{"formula": "CaF2-type NiSi2", "case": "ε_[001] = -3%, uniaxial", "xc": "GFN1-xTB (tight binding)", "remark": "without LO-TO splitting", "top zone-centre optical mode [1/cm]": 237}
{"formula": "high-temperature clinoenstatite (MgSiO3)", "sg": "No. 15", "case": "biaxial ε∥ = -1.5%, (001) plane", "xc": "rigid-ion Morse (force field)", "E(ε) − E(0) [meV per atom]": 2.504, "average in-plane normal stress (+ tensile, − compressive) [GPa]": -2.520}
{"formula": "ordered Si0.5Sn0.5", "sg": "No. 221", "xc": "DFT-PBE", "E_form [eV atom⁻¹]": 0.5}
{"formula": "ordered Hf0.25Zr0.75Si", "sg": "No. 47", "case": "using the HfTi3Si4 cell parameters", "xc": "DFT-PBEsol", "⟨dNN⟩ [Å]": 2.637, "⟨d⟩ from the Zr site to its 12 NNs [Å]": 2.772}
{"formula": "Zn2Cd4S5Te", "sg": "No. 156", "case": "at 2 GPa", "xc": "PET-OMAD-S (machine-learned potential)", "atomic volume [Å3/atom]": 24}
{"formula": "CuO", "case": "sheet, on the lattice of SnO", "xc": "DFT-PBEsol", "density of states within about 0.4 eV of the Fermi energy [states/eV per atom]": 0.464}
{"formula": "Pd4WNb3Si4", "sg": "No. 6", "xc": "DFT-PBEsol", "atomic volume [Å3/atom]": 15}
{"formula": "AgMo", "sg": "No. 129", "xc": "DFT-PBE", "resistivity–mean free path product in the basal plane [10⁻¹⁶ Ω m²]": 9.348, "c-axis resistivity–mean free path product [10⁻¹⁶ Ω m²]": 9.515}
{"formula": "AsGaSe2Te", "sg": "No. 8", "xc": "rev-vdW-DF2", "E_form [eV atom⁻¹]": -0.2}
{"formula": "ZnCd2WN4", "sg": "Pc", "xc": "PBE0@PBE", "theoretical bandgap [eV]": 3.2}
{"formula": "AgPtNb3W3", "sg": "No. 47", "xc": "DFT (r2SCAN)", "Debye temperature (elastic) [K]": 266.3}
{"formula": "NbLiS3", "sg": "No. 161", "xc": "DFT-PBE", "remark": "doubtful: the result may have an error that comes from the set-up or the analysis", "electron band mass [m₀]": 0.63}
{"formula": "TaKO3", "sg": "No. 221", "case": "ε_[111] = -4.5%, uniaxial", "xc": "DFT-PBE", "theoretical bandgap [eV]": 2.0, "experiment": "unstrained TaKO3 (perovskite, Pm-3m): band gap 3.5 eV (approximate)"}
{"formula": "NbTi2N3", "sg": "No. 65", "xc": "DFT-PBEsol", "density [g/cm3]": 6.552, "⟨dNN⟩ [Å]": 2.108, "lattice constant a [Å]": 4.277, "length of lattice vector b [Å]": 12.80, "length of lattice vector c [Å]": 4.272}
{"formula": "Al2FeMn", "sg": "No. 123", "case": "ε_[100] = -1.5%, uniaxial", "xc": "PET-OMat-S (machine-learned potential)", "atomic volume [Å3/atom]": 12}
{"formula": "SnPtS2Se2", "sg": "P2/m", "xc": "HSE06@PBE", "theoretical direct gap Eg,dir [eV]": 1.075}
{"formula": "ordered WSe1.5Te0.5", "sg": "No. 187", "case": "P3m1 ordered phase, 15% dissimilar pairs", "xc": "vdW-DF-C09", "harmonic average of the effective mass of holes over crystal directions [m₀]": 0.997}
{"formula": "Zr4CN3", "sg": "Cmmm", "case": "+1% uniaxial strain along [001]", "xc": "PET-OMAD-S (machine-learned potential)", "atomic volume [Å3/atom]": 12}
{"formula": "Zr2MgO5", "sg": "No. 63", "xc": "LAK", "atomic volume [Å3/atom]": 14}
{"formula": "SnS2", "sg": "No. 122", "xc": "GW (G₀W₀@PBE)", "theoretical direct gap Eg,dir [eV]": 2.646, "experiment": "SnS2 (CdI2 type (C6), P-3m1): smallest direct gap 2.88 eV (direct transition, optical absorption)"}
{"formula": "AuMgP", "sg": "No. 189", "xc": "WC", "density of states within about 0.2 eV of the Fermi energy [states/eV per atom]": 0.165}
{"formula": "ordered Zr0.5Ti0.5Se2", "sg": "No. 115", "xc": "MACE-MPA-0 (machine-learned potential)", "E_form [eV atom⁻¹]": -0.9}
{"formula": "ScCu2InO4", "sg": "P-3m1", "xc": "DFT-PBEsol", "theoretical bandgap [eV]": 0.9}
{"formula": "Ni5Te8", "sg": "P-3m1", "case": "+1.6% biaxial strain in the (11-20) plane", "xc": "DFT-PBE", "lattice constant a [Å]": 7.920, "length of lattice vector c [Å]": 5.423, "density [g/cm3]": 7.514, "⟨dNN⟩ [Å]": 2.618, "distance from tellurium to the closest atom in its first coordination shell [Å]": 2.607, "largest Te–ligand distance in the first coordination shell [Å]": 2.684}